Calculated properties

crystal	symmetry	case	theory	remark	result
CaNbO3	Pnma	(100) surface, 8.5 Å film	SevenNet-0 (machine-learned potential)	-	surface energy σ 0.93 J m-2
ordered In0.25Ga0.75As	Pm	V_As× center (site 3 of 4), 32-atom cell, from the pure elements	PET-OMat-S (machine-learned potential)	-	formation energy E_f 2.36 eV
zirconium(IV) nitride	R-3m	(11-20) facet, 6.8 Å film	HSE06 hybrid DFT	-	mean nearest-neighbour distance 2.025 angstrom; vertical distance between the film's topmost and bottommost nuclei 5.551 angstrom; closest atom–atom distance 1.958 angstrom
ilmenite zinc metastannate	-	Ta_Sn center, 7.14% Ta	r2SCAN meta-GGA	-	cell parameter a 5.310 angstrom; cell parameter along the c axis 14.09 angstrom; average distance from the impurity site to the 6 nearest atoms 2.007 angstrom; ΔV/V (per-atom volumes) 0.575 %
CmPd3	Pm-3m	(111) facet, 4.7 Å film	DFT-LDA	not the ground state	magnetic moment 1.76 μ_B/atom
VMnNi14	P4/mmm	B_i× center, 32-atom cell	GGA-PBEsol	-	density of electronic states g(E) within roughly 0.4 eV on either side of the Fermi level 1.345 states/eV per atom; spin polarization near EF -13.09 %; total spin magnetic moment of the cell 11.41 Bohr magnetons; largest atomic spin magnetic moment 2.708 Bohr magnetons
Ti3InO	Cmcm	-	MACE-MPA-0 (machine-learned potential)	-	V/N 14.8 A^3/atom
Ag2BrCl3	Pm	sheet, 1 layer	HSE06+D3(BJ)	-	computed electronic band gap 0.00 eV
FeCoPt3Ni4	Cm	-	PBEsol+DMFT	-	maximum dynamically screened moment of a d shell in the paramagnetic state 2.655 Bohr magnetons; highest instantaneous on-site magnetic moment of the d electrons 2.864 Bohr magnetons
Mg3Ir2CuIn3	P-62m	-	TM	-	computed electronic band gap 0.00 eV
CaIrGaSn	Cmc21	-	SCAN+rVV10	doubtful: it includes the strain energy of another functional's geometry	heat of formation -0.70 eV/atom
Hf2Zr3S7Se3	Cm	-	rev-vdW-DF2	-	directionally averaged hole effective mass (harmonic mean) 0.315 m_e